- 4H-SiC [P6₃mc, hexagonal], Li(C) center, 4H, C(k) site, q = -1, off-center Li (vacancy-interstitial-like), no phonon-carrier scattering, n_def = 1×10²⁰ cm⁻³, orientational average: r2SCAN + T-matrix and Boltzmann transport (remark: this method missed its lab check on dopants that give free carriers; the defect's scattering is probably a little low) lattice thermal conductivity at 300 K (with only the defect's force-constant change) 198 W/(m K)